Simulation summary

According to scalar-relativistic Hartree-Fock, an isolated pair of neutral Te and Tl atoms (lowest electronic state found, relative to the separate atoms) (remark: not checked against measurements; lacks spin-orbit coupling, which matters here) has an interaction energy (1.2 Å apart) of 153.7 eV, an interaction energy (1.3 Å apart) of 100.3 eV, an interaction energy (1.4 Å apart) of 66.08 eV, an interaction energy (1.5 Å apart) of 43.78 eV, an interaction energy (1.6 Å apart) of 29.00 eV and an interaction energy (1.8 Å apart) of 12.32 eV.

According to rev-vdW-DF2//r2SCAN+rVV10, the reaction Mo(NtBu)2(NMe2)2 → Mo(NtBu)2(NMe2)* + NMe2* (Mo(NtBu)2(NMe2)2 = bis(tert-butylimido)bis(dimethylamido)molybdenum) on bare Mo(110) (1.54 nm² cell) (remark: r2SCAN+rVV10 missed its lab check on barriers) has an activation barrier (from the adsorbed state) of 0.64 eV and a transition-state energy (relative to the separated reactants) of -4.02 eV.

At the DFT (PBEsol) level, the band of the twist of CH2 bonded to C and N (3 modes per cell) at the reacting site after the step N-H* + Hf(NEtMe)4 → N-Hf(NEtMe)3* + HNEtMe on α-cristobalite SiO2(101) with 4.9 NH2 per nm² (1.6 nm² cell) (remark: not checked against measurements; one of several forms of this termination; the product may have lower forms) shows an infrared intensity (per cell, field normal to the surface) of 16 km/mol.

According to rev-vdW-DF2, a single C adatom on bare θ-TaN(0001), ending in Ta (remark: not checked against measurements) has an adsorption energy from the free atom (negative if bound) of -8.022 eV.

At the B2GP-PLYP-D3(BJ)//ωB97X-D3(BJ) level, the gas-phase dissociation TaOI2 → TaOI + I (remark: not checked against measurements; includes a large, rough spin-orbit shift; a ground state's spin is unsure) shows a bond dissociation energy at 0 K of 3.93 eV.

At the rev-vdW-DF2 level, a 4-layer stack of H-MoTe2 in AbA BaB AbA BaB stacking (sites labeled bottom to top, uppercase for anions and lowercase for cations) (remark: not checked against measurements) shows a lattice constant (fixed at the lone layer's) of 3.523 Å, an interlayer binding energy (per interface) of 24.06 meV/Å², an electrostatic potential step (vacuum above minus below) of 0.0 mV and an out-of-plane 2D polarization (positive upward) of 0.000 pC/m.

At the B2GP-PLYP-D3(BJ)//ωB97X-D3(BJ) level, gaseous Mo(NtBu)Me⁻ (triplet, anion of: (tert-butylimido)(methyl)molybdenum) (remark: spin-contaminated) shows an electronic energy of the quintet relative to the triplet of 0.43 eV.

According to B3LYP-D4/C-PCM, the first transition state in the aqueous cleavage of the Si-C bond of Si(OH)F2-CH3 (a cluster model of a low-k organosilicate) by OH⁻ (3 further explicit waters, etchant at 1 mol/L, associative path; at this point: Si-O forms and 2 H transfers) has a Si-C distance (bond to the leaving group) of 1.855 Å, a magnitude of the imaginary frequency of 107 cm-1, a Si-O distance (forming bond) of 2.160 Å and an angle between the forming bond and the bond to the leaving group of 85 degrees.

At the HSE06 on r2SCAN geometries level, an O atom (bonded to 1 In, 1 Ga and 1 Zn; 3.16 Å from the defect) at an O vacancy holding one H (charge +1; as H on metal; the missing O was bonded to 3 In; nearest metals In at 2.1 Å, In at 2.1 Å, In at 2.2 Å, Zn at 2.9 Å and Ga at 3.4 Å) in a-InGaZnO4 cooled at a rate of 3 × 10¹² K/s (remark: such values missed their lab check; a learned potential made the glass) shows a quadrupole coupling C_Q of ¹⁷O of 4.30 MHz.

At the PBE0-D3(BJ)//ωB97X-D3(BJ) level, the I⁺ + B + 2e⁻ channel in the electron ionization of gas-phase BI (remark: not checked against measurements) shows a thermochemical threshold energy at 0 K of 13.84 eV.

According to TASK, hydrogen interstitial close to the amorphous Al2O3/amorphous In3GaZn2O8 interface (site in a-In3GaZn2O8 at 0.5 Å from interface no. 1, bound to 1 O in the +1 state and to 1 Ga plus 1 Zn in the -1 state) (remark: one site in one model; a metastable level in HSE06; the same calculation in HSE06 missed its lab check) has a transition level above valence band of amorphous In3GaZn2O8 (0/-1) of 1.06 eV.

At the r2SCAN-D4//ωB97X-D3(BJ) level, gaseous PtI2 (name: platinum diiodide) (remark: not checked against measurements; includes a large, rough spin-orbit shift) shows a vertical ionization energy of 9.12 eV.